First-principles data

When NbFeP (No. 216) is calculated with DFT (PBEsol), the lowest q = 0 optical phonon frequency ν_opt (minus sign if imaginary) is 296.8 cm^-1 and the extraordinary minus ordinary refractive index is 0.000.